Task: estimate the r²SCAN result for an Ir atom occupying a Ni lattice site (Ir_Ni) in 2H-barium nickelate in P63/mmc (1 in 6).
Answer: total spin magnetic moment of the cell 1.003 μB and maximum atom-resolved spin moment 0.714 μB

Q: What does r2SCAN+D3(BJ) give for B substituting for Si in reidite (ZrSiO4) in I41/a (1 in 10)?
A: The total spin magnetic moment of the cell is 1 μB and the maximum atom-resolved spin moment is 0.155 μB.

Task: estimate the LDA result for a neutral Bi interstitial in NaGeBiTe3 in P3m1 (24-atom cell) (remark: doubtful: the moment doesn't fit the electron count, so bands are partly filled on this k-mesh).
Answer: total spin magnetic moment of the cell 0.505 μB and maximum atom-resolved spin moment 0.118 μB

Task: estimate the r²SCAN result for a neutral Al vacancy (site 4 of 5) in InAl7N8 in Cm (32-atom cell).
Answer: total spin magnetic moment of the cell 3 μB and maximum atom-resolved spin moment 0.613 μB

Q: What does PBEsol give for a Te atom occupying an I lattice site (Te_I) in BrH2ISr2 in P4mm (1 in 8)?
A: The total spin magnetic moment of the cell is 1 μB and the maximum atom-resolved spin moment is 0.460 μB.

Q: What does GAM give for a neutral Cd vacancy defect (Vac_Cd) (site 2 of 4) in Cd4Hg3MgS8 in P3m1 (48-atom cell) (remark: doubtful: the moment doesn't fit the electron count, so bands are partly filled on this k-mesh)?
A: The total spin magnetic moment of the cell is 1.557 μB and the maximum atom-resolved spin moment is 0.209 μB.

Task: estimate the PBEsol result for a neutral Tl interstitial in TlFeS2 in C2/m (32-atom cell) (remark: doubtful).
Answer: total spin magnetic moment of the cell 0.000 μB and maximum atom-resolved spin moment 0.520 μB

Q: What does r2SCAN+rVV10 give for neutral antisite Fe on the Al sublattice (Fe_Al) (site 2 of 2) in Al2FeLaO6 in R3 (40-atom cell) (remark: not the ground state)?
A: The total spin magnetic moment of the cell is 25 μB and the maximum atom-resolved spin moment is 4.016 μB.

Task: estimate the WC result for a neutral Ca vacancy in NaCaCoH6 in F-43m (36-atom cell).
Answer: total spin magnetic moment of the cell 2 μB and maximum atom-resolved spin moment 0.528 μB

Task: estimate the PBEsol result for a Cl atom occupying an O lattice site (Cl_O) in PuOF (plutonium oxyfluoride) in P4/nmm (1 in 8).
Answer: total spin magnetic moment of the cell 41 μB and maximum atom-resolved spin moment 4.341 μB

Q: What does r²SCAN give for a N atom occupying an O lattice site (N_O) (site 3 of 3) in BeO6V2 in C2 (4.17% N)?
A: The total spin magnetic moment of the cell is 1 μB and the maximum atom-resolved spin moment is 0.668 μB.

Q: What does r2SCAN+rVV10 give for a neutral Ca vacancy in CaSc4NiO8 in R3m (56-atom cell)?
A: The total spin magnetic moment of the cell is 6 μB and the maximum atom-resolved spin moment is 1.651 μB.

Q: What does LDA give for C substituting for N (site 6 of 8) in ZnN6 in C2 (8.33% C)?
A: The total spin magnetic moment of the cell is 1 μB and the maximum atom-resolved spin moment is 0.419 μB.

Task: estimate the r²SCAN result for a Bi atom occupying a Si lattice site (Bi_Si) (next to 3 Ge and 1 Sn) in Ge4Si3Sn5 in P3m1 (1 in 9) (remark: doubtful: the moment doesn't fit the electron count, so bands are partly filled on this k-mesh).
Answer: total spin magnetic moment of the cell 0.556 μB and maximum atom-resolved spin moment 0.060 μB

Q: What does HSEsol give for a Mn atom occupying a Ta lattice site (Mn_Ta) (site 1 of 2) in 6R-tantalum disulfide in R3m (1 in 8) (remark: doubtful)?
A: The total spin magnetic moment of the cell is 1.998 μB.

Task: estimate the r2SCAN+rVV10 result for a neutral Te vacancy defect (Vac_Te) in Cs3FO4Te in P-43m (36-atom cell).
Answer: total spin magnetic moment of the cell 6 μB and maximum atom-resolved spin moment 1.432 μB

Q: What does optB88-vdW give for a Rh atom occupying a Si lattice site (Rh_Si) in chalcopyrite-type zinc silicon phosphide (12.5% Rh) (remark: doubtful: the moment doesn't fit the electron count, so bands are partly filled on this k-mesh)?
A: The total spin magnetic moment of the cell is 0.828 μB and the maximum atom-resolved spin moment is 0.311 μB.

Q: What does PBEsol give for a neutral As vacancy in Rb2NaAsF6 in Fm-3m (40-atom cell)?
A: The total spin magnetic moment of the cell is 1 μB and the maximum atom-resolved spin moment is 0.235 μB.

Task: estimate the PBEsol+SOC result for a neutral Cr vacancy defect (Vac_Cr) in C2CrO6Rb in R-3 (40-atom cell).
Answer: total spin magnetic moment of the cell 5.998 μB, maximum atom-resolved spin moment 2.184 μB and magnitude of the largest atomic orbital magnetic moment 0.047 μB

Q: What does PBEsol give for a Ta atom occupying a Mg lattice site (Ta_Mg) (4-fold site) in Mg2SiO4 (magnesium orthosilicate) in Cmc21 (1 in 12)?
A: The total spin magnetic moment of the cell is 1 μB and the maximum atom-resolved spin moment is 0.508 μB.

Q: What does PBEsol+SOC give for Cd substituting for Fe in La2FeAlO6 in I4/m (1 in 4) (remark: not the ground state)?
A: The total spin magnetic moment of the cell is 11.96 μB, the maximum atom-resolved spin moment is 3.923 μB and the magnitude of the largest atomic orbital magnetic moment is 0.022 μB.

Task: estimate the LDA result for an As atom occupying a S lattice site (As_S) (site 1 of 2) in ZrS2 (zirconium disulfide) in P63mc (1 in 16) (remark: doubtful).
Answer: total spin magnetic moment of the cell 0.000 μB and maximum atom-resolved spin moment 0.000 μB

Q: What does r²SCAN give for an Ir atom occupying a Co lattice site (Ir_Co) (next to 4 Co and 8 Pt) in Co3FePt4 in I4/mmm (1 in 12) (remark: doubtful)?
A: The total spin magnetic moment of the cell is 41.86 μB.

Task: estimate the r2SCAN+SOC result for an Au atom occupying a Se lattice site (Au_Se) (4-fold site) in Bi2O10Se3 in C2/c (1 in 6).
Answer: total spin magnetic moment of the cell 2.913 μB, maximum atom-resolved spin moment 0.438 μB and magnitude of the largest atomic orbital magnetic moment 0.018 μB